formula & symmetry & method & remark & energy of mixing from Rh and Ru in the Fm-3m structure [meV/atom] \\
\hline
Ru-Rh compound RuRh & P4/mmm, No. 123 & SCAN & doubtful & 1.562 \\
Ru3Rh & Pm-3m & optB86b-vdW & doubtful & -10.01 \\